Simulation summary

hybrid DFT (HSE06) predicts that InB3N4 [P-4m2] has a computed E_gap of 2.9 eV.
AM05 predicts that TiNbGa2 [P4/mmm] has a N(E) within ~0.2 eV of EF of 0.508 states/eV per atom and an avg. Fermi velocity vF of 4.980 10⁵ m/s.